amorphous 3:1:1 indium-gallium-zinc oxide, In atom (bonded to 6 O; 3.91 Å from the defect) at an O vacancy (charge +2; the missing O was bonded to 1 In and 2 Ga; nearest metals Ga at 2.1 Å, Ga at 2.2 Å, In at 2.8 Å, In at 3.4 Å and In at 3.5 Å) by HSE06 on r²SCAN geometries (remark: such values missed their lab check, which had only other elements; a learned potential made the glass) -> QCC C_Q for In-115 -197 MHz
amorphous In-Zn oxide (In:Zn = 5:1), In atom (bonded to 5 O; 2.43 Å from the defect) at an O vacancy with one H 3.7 Å away (charge -1; as H on metal; the missing O was bonded to 3 In; the metals nearest to the vacant site are In at 1.9 Å, In at 2.0 Å, In at 2.4 Å, In at 2.7 Å and Zn at 4.0 Å) by LAK on r²SCAN geometries (remark: such values missed their lab check, which had only other elements; a learned potential made the glass; the structure isn't a minimum in HSE06; it may ionize in a larger cell; metals trap two of the electrons, and in HSE06 such forms are almost never as stable as charge +1) -> QCC C_Q for In-115 255 MHz